Simulation summary

HCOOH* → HCOO* + H* on Ru(0001) precovered with 2.9 CH₂CHCH₂/nm², 1.02 nm² cell / harmonic transition-state theory on rev-vdW-DF2 (remark: this method missed its lab check on clean surfaces' barriers; any barrier to entering the layer is left out) / common logarithm of the reaction probability per surface collision from the gas phase at 300 °C, layer blocking not included 0.0
interstitial H near the interface of orthorhombic HfO2(100) on amorphous SiO2, 3.5 Å into the orthorhombic HfO2 from interface 1, bonded to 1 O at charge +1, bonded to 3 Hf at charge -1 / TASK (remark: one site in one model; a metastable level in HSE06; the H stays a proton, with its electrons on the stack's own atoms; the same calculation in HSE06 missed its lab check) / CTL (+1/0) relative to the o-HfO₂ VBM 5.21 eV / CTL (0/-1) relative to the o-HfO₂ VBM 1.80 eV
gaseous Mg(CF3)Cl, name: chloro(trifluoromethyl)magnesium / binary-encounter-Bethe (BEB) theory on G0W0 levels//ωB97X-D3(BJ) (remark: not checked against measurements) / electron impact energy at maximum σ_ion 86 eV
amorphous Ga-Zn oxide (Ga:Zn = 1:5), Zn atom (bonded to 4 O; 3.70 Å from the defect) at interstitial H (charge -1; as a hydroxyl; nearest metals Zn at 2.4 Å, Zn at 2.5 Å, Zn at 2.5 Å, Zn at 2.6 Å and Ga at 2.8 Å) / HSE06 on r2SCAN geometries (remark: such values missed their lab check; a learned potential made the glass; metals trap two of the electrons, and in HSE06 such forms are almost never as stable as charge +1; includes a lasting rearrangement of the glass) / ⁶⁷Zn quadrupole coupling constant (C_Q) 15.9 MHz
O diffusion along the Σ9 (111)/(-1-15)[1-10] asymmetric tilt grain boundary in fcc Cu / RPBE (remark: the same calculation in r2SCAN missed its lab check) / energy of substitutional O relative to the lowest-energy O configuration there 0.26 eV / ΔE(O_i) relative to the most stable O state there 0.00 eV
surface reaction HCOOH(ad) → HCOO(ad) + H(ad) on ethylbenzene-modified Mo(321) (1.2 molecules nm⁻²), 1.67 nm² cell, PhEt: ethylbenzene / optB88-vdW//rev-vdW-DF2 (remark: the same calculation in rev-vdW-DF2 missed its lab check on clean surfaces' barriers) / transition-state energy relative to the adsorbed reactant 0.48 eV / reverse activation energy relative to the separately adsorbed products 1.95 eV
Zn(C₂H₅)₂* dissociation into Zn(C₂H₅)* and C₂H₅* on Co(0001) / harmonic transition-state theory on RPBE//rev-vdW-DF2 (remark: it probably has a faster way to split; no saddle, as the path falls straight to the products; a reactant or product has no intact minimum) / log10 of the backward rate constant in site⁻¹ s⁻¹ at 300 °C and unit coverages -0.3
rutile titania, iridium substitutional on titanium, charge +2, spin 3/2, about D2h symmetry, nucleus: Ti with 6 O at 1.86 to 2.06 Å, 3.06 Å from the atom with the most spin, mean of 2 alike / r2SCAN on HSE06 geometries / N↑ − N↓ in the atom's Voronoi cell 0.004 electrons
ScAl [Pm3̄m], solute W atoms, rich limits set by the pure elements or spontaneous vacancies, ignoring other compounds / r2SCAN (remark: this method missed its lab check; this route is in doubt) / Q (V_Sc mechanism, equilibrium, Sc-rich, from the most stable site) 5.36 eV / equilibrium activation energy for diffusion by the Al vacancy mechanism, relative to its most stable site (Sc-rich limit) 3.56 eV / equilibrium activation energy for diffusion by the Sc vacancy mechanism, relative to its most stable site (Al-rich limit) 2.41 eV / Q (V_Al mechanism, equilibrium, Al-rich, from the most stable site) 4.54 eV
Ga-O bond-breaking step in the wet etch of Ga(OH)₂(H₂O)-OSi(OH)₃ (cluster model of Ga silicate) by aqueous H₂O₂ (O-O bond retained), 3 further explicit waters, etchant at 1 mol/L, a path on which the metal first binds the new group / PBE0-D3(BJ)/SMD//B3LYP-D4 (remark: this method missed its lab check; includes the metal's uptake of water; the metal may hold too few waters; forms with a further bridge, which can be much lower, were left out) / Gibbs free energy at 25 °C of the 3rd intermediate (bond uncleaved, newly coordinated non-aqua ligand on the metal) minus that of the isolated reactants 18.2 kJ/mol / Gibbs free energy of the fourth transition state (Ga-O bond cleavage) relative to the separated reactants at 25 °C 36.2 kJ/mol / Gibbs free energy change from the separated reactants to the product complex at 25 °C 5.5 kJ/mol
parallel bilayer GaSe with AbbA BccB stacking, under a vertical pressure of 4 GPa, sites lettered from the bottom, anions in capitals / r2SCAN+rVV10 (remark: not checked against measurements) / VB maximum position w.r.t. the vacuum above the slab (at 0.14 of the Γ→K segment) -5.483 eV / VBM weight on layer 1 from the bottom 49 % / VBM weight on layer 2 from the bottom 51 % / E_CBM at Γ w.r.t. the vacuum above the top surface -3.699 eV / contribution of layer 1 from the bottom to the conduction band minimum 50 % / contribution of layer 2 from the bottom to the conduction band minimum 50 %
amorphous InGaZnO₄ cooled from the melt at 3 K/ps, hydroxyl's O at interstitial H (charge -1; with two electrons trapped on metals) / r2SCAN (remark: such values missed their lab check; a learned potential made the glass; some sites may ionize in a larger cell; some sites aren't minima in HSE06; most sites include a lasting rearrangement of the glass; most sites are probably less stable than at charge +1) / absolute value of C_Q(¹⁷O), averaged over 33 sites 5.58 MHz / lowest absolute value of C_Q(¹⁷O) across 33 sites 3.09 MHz / max abs(C_Q) of ¹⁷O over 33 sites 7.65 MHz / SD (1σ) of abs(C_Q) for ¹⁷O over 33 sites 1.14 MHz / unsigned ¹⁷O QCC (C_Q), avg. of the 4 O(1 Ga, 1 Zn) sites 6.19 MHz / unsigned ¹⁷O QCC (C_Q), avg. of the 4 O(2 In, 1 Zn) sites 4.83 MHz
hydrogenated amorphous silicon carbide (SiC:H) with 42% H (modelled as Si40C44H60), reaction Si-C + H2S → Si-SH + H-C of one molecule with one Si-C bond, at one 1.89 Å bond picked for a low product, with the attacked Si bonded to 4 C, and the leaving C to 1 H and 3 Si at angles of 84°, 113° and 116° to the bond / r2SCAN+rVV10 (remark: not checked against measurements; the glass is a bond-switching model) / initial-state energy (molecule next to the bond) referenced to the free gas and the bare glass 0.16 eV
AlEt3 adsorbed on Ge(100)-(2×1), with one OH and one H on each dimer, and every OH on the same side of the row, coverage 0.78 per nm², reacted: split into AlC4H11O (with OH from the surface, on O) and C2H5 (on Ge), 1 Al-C bond opened / rev-vdW-DF2//r2SCAN+rVV10 (remark: not checked against measurements; counts from the monomer, though the vapour can be largely dimers; other products may be lower) / reactive adsorption energy from the gas (negative if exothermic) -2.64 eV
attack of OH⁻, accompanied by N(CH₃)₄⁺, that cleaves the Si–Ge bond of Si(GeH₃)₃-GeH₃ (a molecular model of SiGe) in water, 3 further explicit waters, etchant at 1 mol/L, its parts already together, associative path / r2SCAN-D4/SMD//B3LYP-D4 (remark: this method missed its lab check) / relative Gibbs energy of the pre-reactive complex (25 °C, separated reactants as zero) 30.7 kJ/mol / ΔG of TS1 for Si-O bond formation at 25 °C with respect to the separate reactants 50.7 kJ/mol / ΔG of the first intermediate (adduct) vs. separated reactants at 25 °C 39.8 kJ/mol / Gibbs free energy change at 25 °C from the separated reactants to the second intermediate, with the bond broken and a new group bonded to the central atom 27.6 kJ/mol / Gibbs free energy change at 25 °C from the isolated reactants to the third transition state (transfer of hydrogen) 23.4 kJ/mol / Gibbs free energy change from the separated reactants to the product complex at 25 °C -39.2 kJ/mol
the reaction H2O* → OH* + H* on Rh(211) precovered with 1.7 hfac per nm², 1.78 nm² cell, hfac: hexafluoroacetylacetonate / r2SCAN+rVV10//rev-vdW-DF2 (remark: not checked against measurements; the layer rearranges into a lower form than its reference; the layer has a lower arrangement that the search missed; the search may have missed a lower arrangement of the layer; the slab's lower magnetic state isn't used) / reaction energy E_rxn, non-interacting separate adsorbates -0.14 eV
reaction Ir(MeCp)(cod)* → Ir(cod)* + (MeCp)* on Ir(211) precovered with 7.7 CO per nm², 1.82 nm² cell, cod: 1,5-cyclooctadiene / rev-vdW-DF2 (remark: this method missed its lab check on clean surfaces' barriers; no saddle, and the path may rise further) / energy of the highest point on the proposed path relative to the adsorbed reactant 0.97 eV / apparent barrier along the proposed path, referenced to the gas-phase reactant -0.40 eV
RhSi [P213], free-standing 1.3 nm diameter [111] nanowire, 84 atoms per repeat, as Rh42Si42, 300 K, current along the wire / PBEsol on rescaled r2SCAN geometries (remark: not checked against measurements; partly reconstructed from the ideal cut) / ballistic conductance 1.97 G₀ / ballistic electrical conductance divided by cross-section area 0.115 ×10¹⁵ S/m² / per-area ballistic conductance ratio (G/A)/(G/A)_bulk 1.12 / conductivity normalised by its bulk value at the same constant τ 0.372
α-cristobalite SiO₂(101) at 4.9 Si-CH₃ groups/nm², etch step (*O)3Si(CH3) + HF(g) + HF(g) → (*O)3SiF + CH4(g) + HF(g) (HF replacing CH3, with a second HF as the proton's relay), 1.63 nm² cell / r2SCAN+rVV10 (remark: not checked against measurements) / energy of co-adsorption of both molecules prior to reaction (exothermic negative) -0.97 eV / energy of reaction for infinitely separated reactants and products -1.66 eV / energy of reaction from infinitely separated reactants to surface-bound products prior to desorption -2.08 eV / product desorption energy (total for both gas molecules) 0.42 eV
Ga₂O₃ in the amorphous phase, O atom (bonded to 3 Ga at 1.82 to 2.03 Å), defect-free, quenched sample 8 / HSE06 on r2SCAN geometries (remark: such values missed their lab check; a learned potential made the glass) / C_Q(¹⁷O) 5.07 MHz
reaction of 5 MoCl₄ with 32 SiHCl₃, both gaseous, to give solid Mo₅Si₃ plus 29 SiCl₄ and 16 H₂ in the gas phase / optB88-vdW//rev-vdW-DF2 (remark: this method missed its lab check, putting depositions too far uphill) / reaction energy without zero-point or thermal corrections -13.59 eV / Gibbs reaction energy at 200 °C, all gases at 1 bar each -14.75 eV / Gibbs reaction energy at 300 °C, all gases at 1 bar each -14.87 eV / Gibbs reaction energy at 400 °C, all gases at 1 bar each -15.01 eV
an extra Ni atom in amorphous Y2Si2O7, charge +3, mean over cells' lowest sites / r2SCAN (remark: a learned potential made the glass) / Ni Bader charge 1.41 e / spin moment of the whole cell (N↑ − N↓) 1 μB
ruthenium at the coincidence-lattice interface of iridium (111) with the aluminum-terminated (0001) face of α-phase Al₂O₃, substituting on the most open Ir site, one solute atom per 0.77 nm², matched at 3:1 surface cells, rotated by 30°, Al2O3 strained by -1.1% and -1.1% / r2SCAN (remark: not checked against measurements; an idealized interface, with no sites tried inside the Al2O3; the cell's two interfaces act on each other across the thin layer) / segregation energy ΔE_seg from a bulk Ir substitutional site (negative if bound) 0.15 eV
GaAs (110) surface, bare before adsorption, with 13.3 × 10¹⁴ O atoms/cm² adsorbed, reaction 1/2 O2(g) → O(surface), 1.35 nm² cell / r2SCAN+rVV10 (remark: this method missed its lab check on metals; a rebuilt layer, which a real surface needn't reach) / mean reaction energy between zero coverage and this coverage -2.56 eV / mean ΔE_rxn from 8.9 nm⁻² up to this coverage -2.49 eV